Computed values

r²SCAN gives an H atom (neighbours In at 1.73 Å (which has 3 O), In at 2.08 Å (5 O); nearest O at 2.40 and 2.80 Å) at an O vacancy with one H 3.5 Å away (charge -1; as H on metal; the missing O was bonded to 3 In and 1 Zn; the metals nearest to the vacant site are Zn at 1.5 Å, Zn at 1.7 Å, Zn at 1.8 Å, Zn at 2.4 Å and Zn at 3.2 Å) in amorphous InGaZnO4 (remark: such values missed their lab check, which had only other elements; a learned potential made the glass; metals trap two of the electrons, and in HSE06 such forms are almost never as stable as charge +1; includes a lasting rearrangement of the glass) a ²H C_Q of 0.075 MHz and a quadrupolar asymmetry parameter ηQ of 0.07. LAK on r²SCAN geometries gives an H atom (of a hydroxyl; nearest O at 1.016 and 1.51 Å; its O has Zn at 2.07 Å (which has 4 O), In at 2.22 Å (6 O), In at 2.35 Å (6 O)) at interstitial H (charge -1; as a hydroxyl; nearest metals Zn at 2.2 Å, Zn at 2.4 Å, In at 2.5 Å, Zn at 2.7 Å and In at 2.7 Å) in amorphous multicomponent oxide with In, Ga and Zn cations in a mole ratio of 5:1:6 (remark: such values missed their lab check, which had only other elements; a learned potential made the glass; it may ionize in a larger cell; metals trap two of the electrons, and in HSE06 such forms are almost never as stable as charge +1) a ²H C_Q of 0.150 MHz and a quadrupolar asymmetry parameter ηQ of 0.08. r²SCAN gives an H atom (neighbours In at 1.86 Å (which has 3 O); nearest O at 2.61 and 2.70 Å) at an O vacancy holding two H (charge 0; as two H on metals; the missing O was bonded to 3 In; nearest metals In at 1.8 Å, In at 2.2 Å, In at 2.3 Å, In at 3.1 Å and In at 3.3 Å) in amorphous In-Zn mixed oxide with a molar In-to-Zn ratio of 5:1 (remark: such values missed their lab check, which had only other elements; a learned potential made the glass; includes a lasting rearrangement of the glass) a ²H C_Q of 0.037 MHz and a quadrupolar asymmetry parameter ηQ of 0.26. LAK on r²SCAN geometries gives an H atom (neighbours Zn at 1.64 Å (which has 3 O), In at 1.85 Å (5 O); nearest O at 2.36 and 2.66 Å) at an O vacancy with one H 4.0 Å away (charge -1; as H on metal; the missing O was bonded to 2 In and 2 Zn; the metals nearest to the vacant site are Ga at 1.6 Å, In at 1.6 Å, Zn at 2.1 Å, Ga at 3.2 Å and Zn at 3.4 Å) in amorphous multicomponent oxide with In, Ga and Zn cations in a mole ratio of 3:1:1 (remark: such values missed their lab check, which had only other elements; a learned potential made the glass; it may ionize in a larger cell; metals trap two of the electrons, and in HSE06 such forms are almost never as stable as charge +1) a ²H C_Q of 0.092 MHz and a quadrupolar asymmetry parameter ηQ of 0.03. LAK on r²SCAN geometries predicts that an H atom (of a hydroxyl; nearest O at 0.974 and 2.14 Å; its O has Zn at 2.04 Å (which has 4 O), Zn at 2.12 Å (4 O), In at 2.36 Å (5 O)) at interstitial H (charge -1; as a hydroxyl; nearest metals Zn at 2.3 Å, Zn at 2.5 Å, In at 2.8 Å, Zn at 3.3 Å and In at 3.3 Å) in amorphous In-Zn oxide (In:Zn = 1:1) (remark: such values missed their lab check, which had only other elements; a learned potential made the glass; it may ionize in a larger cell; metals trap two of the electrons, and in HSE06 such forms are almost never as stable as charge +1) has a ²H C_Q of 0.279 MHz and a quadrupolar asymmetry parameter ηQ of 0.05. r²SCAN predicts that an H atom (neighbours Zn at 1.59 Å (which has 3 O), Zn at 1.68 Å (3 O); nearest O at 2.43 and 2.61 Å) at interstitial H (charge -1; as H on metal; nearest metals Zn at 1.6 Å, Zn at 1.7 Å, Ga at 2.5 Å, Zn at 2.9 Å and Zn at 2.9 Å) in amorphous Ga-Zn oxide (Ga:Zn = 1:2) (remark: such values missed their lab check, which had only other elements; a learned potential made the glass; usually not the lowest form at this charge; includes a lasting rearrangement of the glass) has a ²H C_Q of 0.079 MHz and a quadrupolar asymmetry parameter ηQ of 0.33. r²SCAN gives an H atom (of a hydroxyl; nearest O at 0.989 and 1.80 Å; its O has In at 2.32 Å (which has 6 O), In at 2.34 Å (5 O), In at 2.35 Å (6 O)) at interstitial H (charge +1; as a hydroxyl; nearest metals In at 2.7 Å, Zn at 2.9 Å, In at 3.0 Å, Zn at 3.0 Å and In at 3.0 Å) in amorphous In-Ga-Zn oxide (In:Ga:Zn = 2:2:1) (remark: such values missed their lab check, which had only other elements; a learned potential made the glass; includes a lasting rearrangement of the glass) a ²H C_Q of 0.222 MHz and a quadrupolar asymmetry parameter ηQ of 0.02. LAK on r²SCAN geometries predicts that an H atom (of a hydroxyl; nearest O at 0.969 and 2.29 Å; its O has Zn at 2.03 Å (which has 5 O), Zn at 2.05 Å (4 O), In at 2.26 Å (6 O)) at interstitial H (charge +1; as a hydroxyl; nearest metals Zn at 2.4 Å, Zn at 2.4 Å, Zn at 2.5 Å, Zn at 2.6 Å and In at 2.8 Å) in amorphous In-Zn mixed oxide with a molar In-to-Zn ratio of 1:2 (remark: such values missed their lab check, which had only other elements; a learned potential made the glass) has a ²H C_Q of 0.293 MHz and a quadrupolar asymmetry parameter ηQ of 0.01.